Within r2SCAN+U+rVV10, Ba$_{2}$VI$_{6}$ [P2$_{1}$/c] is found to have a mean Bader effective charge Q$_{B}$ of Ba of 1.52 e, a mean Bader effective charge Q$_{B}$ of V of 1.22 e and a mean Bader effective charge Q$_{B}$ of I of -0.71 e. Within DFT-r2SCAN, Sc$_{5}$Si$_{3}$ [I4/mcm] is found to have a mean Bader effective charge Q$_{B}$ of Sc of 1.33 e and a mean Bader effective charge Q$_{B}$ of Si of -2.22 e. Ba$_{8}$Au$_{5}$F [I-4] was studied in DFT-r2SCAN, where its mean Bader effective charge Q$_{B}$ of Ba equals 1.13 e, its mean Bader effective charge Q$_{B}$ of Au equals -1.63 e and its mean Bader effective charge Q$_{B}$ of F equals -0.93 e. Within DFT-r2SCAN, Mg2Rh3In [Cmmm] is found to have a mean Bader effective charge Q$_{B}$ of Mg of 1.59 e, a mean Bader effective charge Q$_{B}$ of Rh of -1.25 e and a mean Bader effective charge Q$_{B}$ of In of 0.55 e. Within DFT-r2SCAN, Mg$_{3}$Pd$_{2}$Zn$_{2}$Ga$_{4}$ [P-3m1] is found to have a mean Bader effective charge Q$_{B}$ of Mg of 1.59 e, a mean Bader effective charge Q$_{B}$ of Pd of -1.48 e, a mean Bader effective charge Q$_{B}$ of Zn of -0.08 e and a mean Bader effective charge Q$_{B}$ of Ga of -0.41 e. LaTi$_{4}$S$_{8}$ [R-3m] was studied in DFT-r2SCAN, where its mean Bader effective charge Q$_{B}$ of La equals 1.94 e, its mean Bader effective charge Q$_{B}$ of Ti equals 1.77 e and its mean Bader effective charge Q$_{B}$ of S equals -1.13 e. ScWSi [Pnma] was studied in DFT-r2SCAN, where its mean Bader effective charge Q$_{B}$ of Sc equals 1.51 e, its mean Bader effective charge Q$_{B}$ of W equals -0.28 e and its mean Bader effective charge Q$_{B}$ of Si equals -1.23 e. Am$_{2}$Ti$_{3}$O$_{8}$ [C2/m] was studied in r2SCAN+U, where its mean Bader effective charge Q$_{B}$ of Am equals 1.85 e, its mean Bader effective charge Q$_{B}$ of Ti equals 2.27 e and its mean Bader effective charge Q$_{B}$ of O equals -1.31 e. Zr$_{2}$Rh$_{2}$Ag [P4/mbm] was studied in DFT-r2SCAN, where its mean Bader effective charge Q$_{B}$ of Zr equals 1.64 e, its mean Bader effective charge Q$_{B}$ of Rh equals -1.43 e and its mean Bader effective charge Q$_{B}$ of Ag equals -0.42 e. SrLa5Mg6 [Immm] was studied in DFT-r2SCAN, where its mean Bader effective charge Q$_{B}$ of Sr equals 1.11 e, its mean Bader effective charge Q$_{B}$ of La equals 0.63 e and its mean Bader effective charge Q$_{B}$ of Mg equals -0.71 e. KNH$_{2}$SO$_{3}$ [Pbcm] was studied in DFT-r2SCAN, where its mean Bader effective charge Q$_{B}$ of K equals 0.90 e, its mean Bader effective charge Q$_{B}$ of N equals -1.38 e, its mean Bader effective charge Q$_{B}$ of H equals 0.45 e, its mean Bader effective charge Q$_{B}$ of S equals 3.88 e and its mean Bader effective charge Q$_{B}$ of O equals -1.43 e. Within r2SCAN+U, Li$_{2}$PuF$_{6}$ [P-31m] is found to have a mean Bader effective charge Q$_{B}$ of Li of 0.92 e, a mean Bader effective charge Q$_{B}$ of Pu of 2.79 e and a mean Bader effective charge Q$_{B}$ of F of -0.77 e. Within DFT-r2SCAN, Sc$_{3}$RuGaAl$_{2}$Ge$_{2}$ [Amm2] is found to have a mean Bader effective charge Q$_{B}$ of Sc of 1.54 e, a mean Bader effective charge Q$_{B}$ of Ru of -3.15 e, a mean Bader effective charge Q$_{B}$ of Ga of -0.20 e, a mean Bader effective charge Q$_{B}$ of Al of 1.47 e and a mean Bader effective charge Q$_{B}$ of Ge of -2.11 e. MgNi$_{2}$O$_{3}$(O$_{2}$) [Cmcm] was studied in r2SCAN+U, where its mean Bader effective charge Q$_{B}$ of Mg equals 1.76 e, its mean Bader effective charge Q$_{B}$ of Ni equals 1.38 e and its mean Bader effective charge Q$_{B}$ of O equals -0.90 e. AuF$_{2}$ [I4/mcm] was studied in DFT-r2SCAN, where its mean Bader effective charge Q$_{B}$ of Au equals 1.18 e and its mean Bader effective charge Q$_{B}$ of F equals -0.59 e. Dy4GaSbS9 [Aea2] was studied in DFT-r2SCAN, where its mean Bader effective charge Q$_{B}$ of Dy equals 1.98 e, its mean Bader effective charge Q$_{B}$ of Ga equals 1.34 e, its mean Bader effective charge Q$_{B}$ of Sb equals 1.24 e and its mean Bader effective charge Q$_{B}$ of S equals -1.17 e. Within DFT-r2SCAN, Ca$_{2}$PdPt$_{3}$Si$_{4}$ [P-4m2] is found to have a mean Bader effective charge Q$_{B}$ of Ca of 1.43 e, a mean Bader effective charge Q$_{B}$ of Pd of -0.69 e, a mean Bader effective charge Q$_{B}$ of Pt of -1.85 e and a mean Bader effective charge Q$_{B}$ of Si of 0.84 e. C$_{20}$H$_{14}$N$_{6}$PdS$_{4}$ [P-1] was studied in r2SCAN+rVV10, where its mean Bader effective charge Q$_{B}$ of Pd equals 0.36 e, its mean Bader effective charge Q$_{B}$ of C equals 0.31 e, its mean Bader effective charge Q$_{B}$ of N equals -1.30 e, its mean Bader effective charge Q$_{B}$ of H equals 0.12 e and its mean Bader effective charge Q$_{B}$ of S equals -0.09 e. CoH6K2Rb [Fm-3m, cubic] was studied in DFT-r2SCAN, where its mean Bader effective charge Q$_{B}$ of Rb equals 0.77 e, its mean Bader effective charge Q$_{B}$ of K equals 0.82 e, its mean Bader effective charge Q$_{B}$ of Co equals 0.47 e and its mean Bader effective charge Q$_{B}$ of H equals -0.48 e. Within r2SCAN+U, CaMn$_{2}$(P$_{2}$O$_{7}$)$_{2}$ [P1] is found to have a mean Bader effective charge Q$_{B}$ of Ca of 1.70 e, a mean Bader effective charge Q$_{B}$ of Mn of 1.92 e, a mean Bader effective charge Q$_{B}$ of P of 3.88 e and a mean Bader effective charge Q$_{B}$ of O of -1.50 e. Cs$_{2}$HF [R-3m] was studied in r2SCAN+rVV10, where its mean Bader effective charge Q$_{B}$ of Cs equals 0.82 e, its mean Bader effective charge Q$_{B}$ of H equals -0.76 e and its mean Bader effective charge Q$_{B}$ of F equals -0.89 e. K2MgU2Se6 [C2/m] was studied in r2SCAN+rVV10, where its mean Bader effective charge Q$_{B}$ of K equals 0.81 e, its mean Bader effective charge Q$_{B}$ of Mg equals 1.69 e, its mean Bader effective charge Q$_{B}$ of U equals 1.97 e and its mean Bader effective charge Q$_{B}$ of Se equals -1.21 e. Y2Pd3Ga5 [Ibam] was studied in DFT-r2SCAN, where its mean Bader effective charge Q$_{B}$ of Y equals 1.73 e, its mean Bader effective charge Q$_{B}$ of Pd equals -1.02 e and its mean Bader effective charge Q$_{B}$ of Ga equals -0.08 e. Ge$_{3}$O$_{4}$ [Pbam] was studied in DFT-r2SCAN, where its mean Bader effective charge Q$_{B}$ of Ge equals 1.72 e and its mean Bader effective charge Q$_{B}$ of O equals -1.29 e.